{"formula": "C14H16Cu2N8S4", "sg": "P-1", "xc": "rVV10", "largest atomic spin magnetic moment [μ_B]": 0.448}
{"formula": "Cu2GaFeO4", "sg": "P-6m2", "xc": "hybrid DFT (HSE06)", "net magnetization [Bohr magnetons per atom]": 0.62}
{"formula": "Cs2NiRhS4", "sg": "P2/c", "case": "-3% uniaxial deformation along [010], cell otherwise fixed", "xc": "hybrid DFT (HSE06)", "largest atomic spin magnetic moment [μ_B]": 1.214, "strain energy [meV atom⁻¹]": 8.204, "longitudinal stress in uniaxial tension (+) or compression (−) [GPa]": -4.062}
{"formula": "Sc4ZrZn5", "sg": "P4/mmm", "xc": "HSE12s", "theoretical band gap [eV]": 0.00}